{"compound": "LiNd2RuO6", "space_group": "P21/c", "method": "r²SCAN", "remark": "4f moments left out", "magnetic moment [μB per atom]": 0.0}
{"compound": "F6GaRb2Sc", "space_group": "Fm-3m", "method": "r²SCAN", "magnetic moment [μB per atom]": 0.0}